Calculated properties

| crystal | case | method | remark | result |
|---|---|---|---|---|
| OSG (SiCOH) with a Si-CH2-Si to Si-O-Si ratio of 1:3 (Si32C16O48H32 cell) | one HF molecule | rev-vdW-DF2 on r2SCAN+rVV10 geometries | not checked against measurements; the glass is a bond-switching model | binding energy at the deepest site in the host (free gas as zero, negative if bound, median across 5 cells) -0.54 eV |
| ZrO2 with an amorphous structure | one H2 molecule | rev-vdW-DF2 on r2SCAN+rVV10 geometries | not checked against measurements; a learned potential made the glass; for the intact gas, which may also react with the glass | binding energy at the deepest site in the host (free gas as zero, negative if bound, median across 5 cells) 0.15 eV |
| GeS2 with an amorphous structure | one Ar atom | PBE0-D3(BJ) on r2SCAN+rVV10 geometries | not checked against measurements; a learned potential made the glass | binding energy at the deepest site in the host (free gas as zero, negative if bound, median across 5 cells) -0.18 eV |
| amorphous Si42C10O64 cell representing H-free SiOC with 9 at.% C | one HCl molecule | r2SCAN+rVV10 | not checked against measurements; the glass is a bond-switching model; for the intact gas, which may also react with the glass | binding energy at the deepest site in the host (free gas as zero, negative if bound, median across 5 cells) -0.49 eV; ΔE_sol with ZPE (most stable site, relative to the free gas, < 0 if bound, median of 5 cells) -0.45 eV |
| HfO2 with an amorphous structure | one He atom | r2SCAN on r2SCAN+rVV10 geometries | not checked against measurements; a learned potential made the glass | binding energy at the deepest site in the host (free gas as zero, negative if bound, median across 5 cells) 0.28 eV |
| low-k organosilicate glass (SiCOH) with a 2:3 CH3:Si ratio (Si27C18O45H54 supercell) | one N2 molecule | PBE0-D3(BJ) on r2SCAN+rVV10 geometries | not checked against measurements; the glass is a bond-switching model | binding energy at the deepest site in the host (free gas as zero, negative if bound, median across 5 cells) -0.22 eV |
| carbon-doped oxide (SiCOH) with one CH3 for every three Si (amorphous Si30C10O55H30 model) | one triplet O2 molecule | rev-vdW-DF2 on r2SCAN+rVV10 geometries | not checked against measurements; the glass is a bond-switching model; the search can miss sites where the gas takes an electron or reacts | binding energy at the deepest site in the host (free gas as zero, negative if bound, median across 5 cells) -0.21 eV |
| amorphous Si40C44H60 (SiC:H, [H] = 42 at.%) | one Cl2 molecule | PBE0-D3(BJ) on r2SCAN+rVV10 geometries | not checked against measurements; the glass is a bond-switching model; for the intact gas, which may also react with the glass | binding energy at the deepest site in the host (free gas as zero, negative if bound, median across 3 cells) -0.17 eV |
| amorphous SiN:H containing 20 at.% hydrogen (modeled as Si44N62H26) | one N2 molecule | PBE0-D3(BJ) on r2SCAN+rVV10 geometries | not checked against measurements; the glass is a bond-switching model; for the intact gas, which may also react with the glass | binding energy at the deepest site in the host (free gas as zero, negative if bound, median across 5 cells) 0.08 eV |
| a-SiO2 (normal density, bond-switching model) | one CO molecule | rev-vdW-DF2 on r2SCAN+rVV10 geometries | not checked against measurements; the glass is a bond-switching model | binding energy at the deepest site in the host (free gas as zero, negative if bound, median across 5 cells) -0.27 eV |
| amorphous SiBCN with 8% H (modelled as Si28B24N54C8H10) | one CH4 molecule | r2SCAN+rVV10 | not checked against measurements; the glass is a bond-switching model; for the intact gas, which may also react with the glass; in some cells counted from a lower form of the glass | binding energy at the deepest site in the host (free gas as zero, negative if bound, median across 5 cells) -0.40 eV; ΔE_sol with ZPE (most stable site, relative to the free gas, < 0 if bound, median of 5 cells) -0.36 eV |
| SiOCN glass (H atomic fraction 11%, model stoichiometry Si40O40N18C10H14) | one He atom | r2SCAN on r2SCAN+rVV10 geometries | not checked against measurements; the glass is a bond-switching model | binding energy at the deepest site in the host (free gas as zero, negative if bound, median across 5 cells) -0.01 eV |